r²SCAN predicts that Y$_{2}$ScOsC$_{4}$ (Immm, no. 71) has a net magnetic moment μ of 0.00 Bohr magnetons per atom. r²SCAN gives TiH$_{3}$ (Pm-3n, no. 223) a net magnetic moment μ of 0.00 Bohr magnetons per atom. r²SCAN gives Y2PtAg (Fm-3m) a net magnetic moment μ of 0.00 Bohr magnetons per atom. r2SCAN+rVV10 predicts that KPH$_{2}$Se$_{2}$ (C2/c, no. 15) has a net magnetic moment μ of 0.00 Bohr magnetons per atom. HSE06 gives β-VO(PO$_{4}$) (Pnma, no. 62) a net magnetic moment μ of 0.00 Bohr magnetons per atom. r2SCAN+rVV10 gives Hf$_{2}$Ge$_{2}$Te$_{5}$Se (Cm, no. 8) a net magnetic moment μ of 0.00 Bohr magnetons per atom. r²SCAN gives Cs$_{2}$CdP$_{2}$O$_{7}$ (C2/c, no. 15) a net magnetic moment μ of 0.00 Bohr magnetons per atom. r²SCAN predicts that DyRh2Sn (I4/mmm, no. 139) (remark: 4f moments left out) has a net magnetic moment μ of 0.00 Bohr magnetons per atom. r²SCAN predicts that RhCd$_{2}$ (P4/mmm, no. 123) has a net magnetic moment μ of 0.00 Bohr magnetons per atom. r²SCAN gives Mg$_{2}$Pt$_{3}$O$_{8}$ (P6$_{3}$mc, no. 186) a net magnetic moment μ of 0.00 Bohr magnetons per atom. r2SCANh gives CaHgO$_{2}$ (R-3m, no. 166) a net magnetic moment μ of 0.00 Bohr magnetons per atom. r²SCAN gives Sc$_{3}$Mg$_{3}$RhPd$_{2}$ (P-62m, no. 189) a net magnetic moment μ of 0.00 Bohr magnetons per atom. r2SCAN+rVV10 gives BaAgTeF (P4/nmm, no. 129) a net magnetic moment μ of 0.00 Bohr magnetons per atom. r2SCAN+rVV10 gives Ruddlesden–Popper Sr$_{3}$Zr$_{2}$O$_{7}$ (Cmc2$_{1}$, no. 36) a net magnetic moment μ of 0.00 Bohr magnetons per atom. r2SCAN+rVV10 predicts that Cs$_{2}$NaBiCl$_{6}$ (P-3m1, no. 164) has a net magnetic moment μ of 0.00 Bohr magnetons per atom. r²SCAN predicts that Sr2CeO4 (Pbam) has a net magnetic moment μ of 0.00 Bohr magnetons per atom.